Computed values

When a neutral Pd vacancy in Pd2AuSi4 (R-3m) (28-atom cell) is calculated with AM05, the density of states within about 0.4 eV of the Fermi level is 0.329 states/eV per atom.

We ran optB86b-vdW on CaAu2Al (P63/mmc) and found that its density of states within about 0.4 eV of the Fermi level is 0.401 states/eV per atom.

We ran rMS-RPBEl on ordered Mg$_{2.5}$Zn$_{0.5}$Ga (#194) and found that its density of states within about 0.4 eV of the Fermi level is 0.280 states/eV per atom.

We ran DFT-r2SCAN on Mo substituting for Cr in C11b Cr2Al (I4/mmm) (10% Mo) and found that its density of states within about 0.4 eV of the Fermi level is 0.706 states/eV per atom.

We ran SCAN+rVV10 on WCs$_{2}$OCl$_{5}$ (#107) (remark: doubtful: the average over energy may be far from the value at the Fermi level itself, and can even change the other way) and found that its density of states within about 0.4 eV of the Fermi level is 0.292 states/eV per atom.

When an O$_\text{N}$ center (site 1 of 4) in ordered Zr$_{0.375}$Ti$_{0.625}$N (#166) (dopant: O, 4.17%) is calculated with DFT-HSE06, the density of states within about 0.4 eV of the Fermi level is 0.307 states/eV per atom.

When an Ir$_\text{Ti}$ center in NiAs-type titanium(II) selenide (sublattice concentration 1/18) is calculated with DFT-PBEsol, the density of states within about 0.4 eV of the Fermi level is 0.684 states/eV per atom.

When Co$_{8}$RhTa$_{3}$ (#10) is calculated with SOGGA, the density of states within about 0.4 eV of the Fermi level is 1.078 states/eV per atom.

We ran rev-vdW-DF2 on FeSi-type AlPd (remark: doubtful) and found that its density of states within about 0.4 eV of the Fermi level is 0.227 states/eV per atom.

When a Ga$_\text{Sn}$ center in D019 SnTi$_{3}$ (#194) (sublattice concentration 1/6) is calculated with DFT-r2SCAN, the density of states within about 0.4 eV of the Fermi level is 1.048 states/eV per atom.

When Co8NiAg (P3m1) is calculated with DFT-r2SCAN, the density of states within about 0.4 eV of the Fermi level is 0.679 states/eV per atom, the spin polarisation near the Fermi level is -61.51 % and the largest spin moment on one atom is 1.929 μB.

When a neutral P interstitial in CrPO4F (C2/c) (28-atom cell) is calculated with DFT-PBEsol, the density of states within about 0.4 eV of the Fermi level is 0.068 states/eV per atom, the spin polarisation near the Fermi level is 99.97 %, the net spin moment of the cell is 13 μB and the largest spin moment on one atom is 3.180 μB.